Calculated properties

MACE-MPA-0 (machine-learned potential) gives CdSb2Sn [R3m, no. 160] (ε_[1-100] = +1.5%, uniaxial) an E(ε) − E(0) of 0.678 meV per atom and a uniaxial stress (+ tensile, − compressive) of 0.420 GPa.

PBEsol gives MoN4W2Zr [P2/m, no. 10] (ε_[100] = -0.8%, uniaxial) an E(ε) − E(0) of 0.930 meV per atom and a uniaxial stress (+ tensile, − compressive) of -3.486 GPa.

PET-OMAD-S (machine-learned potential) gives tetragonal Pt2Si ((001) in-plane biaxial strain of +1%, no out-of-plane cell relaxation) (remark: doubtful) an E(ε) − E(0) of 4.339 meV per atom and a mean in-plane normal stress in the tension-positive convention of 4.466 GPa.

PBEsol gives Ca3PSb [Pmm2] (-0.75% biaxial strain in the (010) plane) an E(ε) − E(0) of 0.661 meV per atom and a mean in-plane normal stress in the tension-positive convention of -0.375 GPa.